Simulation summary

Compound & Symmetry & Case & Method & Remark & Theoretical E_gap [eV] \\
\hline
L12 MnPd3 & Pm-3m & - & HSE06 hybrid DFT & - & 0.00 \\
Ag4 Pd5 & I4/mmm & - & HSEsol & - & 0.00 \\
LaAuSTe & R-3m & sheet, 1 layer & HSE06+D3(BJ) & doubtful & 0.48 \\
Ba2PbNb2O8 & R-3m & - & HSE06 hybrid DFT & - & 4.57 \\
Cu3 Ge2 La1 & P6_3/mmc & (10-10) slab, 3.5 Å thin film & DFT-LDA & - & 0.00 \\
WAg & Cmme & (010) surface, 8.9 Å film & HSEsol & - & 0.00 \\
α-gallium dibromide & - & (001) slab, 5.0 Å thin film & HSE06 hybrid DFT & - & 4.41 \\
TiPtSe4 & C2/m & sheet, 1 layer & HSE06+D3 & - & 1.19 \\
ordered SrMg0.5Zn0.5 & P4/mmm & (110) slab, 5.5 Å thin film & rev-vdW-DF2 & - & 0.00 \\
Ag1 Hf2 Pd3 & P4mm & - & HSE06 hybrid DFT & - & 0.00 \\
Mo2 P4 Ta1 W1 & P3m1 & (11-20) slab, 6.4 Å thin film & optB88-vdW & - & 0.00 \\
Ni1 Pd5 Si3 & Amm2 & - & HSEsol & - & 0.00 \\